First-principles data

compound; case; functional; remark; activation barrier from the adsorbed reactant [eV]
reaction Rh(Me-amd)(CO)* → Rh(CO)* + Me-amd* on Si-terminated MnP-type RhSi(011) (axes b < a < c); Me-amd: N,N'-dimethylacetamidinate; RPBE//rev-vdW-DF2; -; 0.39
C2 dissociation (C2* → 2 C*) over Mo(110); -; rev-vdW-DF2; this method missed its lab check; 1.78